formula, symmetry, method, ΔEf [eV/atom]
tetragonal barium nickel silicide BaNi2Si2, P4/nmm, r²SCAN, -0.45
MgSb6S8I4, P-1, r2SCAN+rVV10, -0.50
In2(SO4)3·5H2O, P-1, r2SCAN+rVV10, -1.39
orthorhombic AuSn5 intermetallic, Cmmm, r²SCAN, 0.18
tetragonal Ca5AuPb4 intermetallic, P4/mmm, r²SCAN, -0.70
hexagonal yttrium manganese gallium germanide YMn6GaGe5, P-6m2, r²SCAN, -0.29
monoclinic HfZr5Rh6 intermetallic, C2/m, r²SCAN, -0.90
tetragonal Mg6AgAl intermetallic, I4/mmm, r²SCAN, -0.02